Calculated properties

[r2SCAN+rVV10] HfTi3Al2 intermetallic (No. 164), lead dopant on an aluminum site, 1 out of 12: density of states within about 0.4 eV of the Fermi energy = 0.902 states/eV per atom
[r2SCAN] Ba5Sn2Bi (Fmmm), P substituting for Bi, 1 in 4: density of states within about 0.4 eV of the Fermi energy = 0.469 states/eV per atom
[MS-PBEl] β1-Cu3Al (Fm-3m), Sc substituting for Al, 1 in 8: density of states within about 0.4 eV of the Fermi energy = 0.288 states/eV per atom
[WC] MgPt12Ga3 intermetallic (No. 123): density of states within about 0.4 eV of the Fermi energy = 0.628 states/eV per atom
[PBEsol] RuIrCo intermetallic (No. 107), neutral ruthenium-on-iridium antisite defect, 27-atom supercell: density of states within about 0.4 eV of the Fermi energy = 1.225 states/eV per atom, spin polarisation near the Fermi level = -3.85 %
[HSE06] A15 V3Pt (Pm-3n), Ta substituting for V, 1 in 24: density of states within about 0.4 eV of the Fermi energy = 0.776 states/eV per atom
[r2SCAN-L] V3W intermetallic (No. 123): density of states within about 0.4 eV of the Fermi energy = 1.363 states/eV per atom
[HSE06] NbHfSe3Te (No. 6): density of states within about 0.4 eV of the Fermi energy = 0.399 states/eV per atom